[SevenNet-l3i5 (machine-learned potential)] WS3 (Pm-3m) (remark: doubtful: it includes the strain energy of another functional's geometry): total-energy difference E − E_P4/nmm = 158.6 meV per atom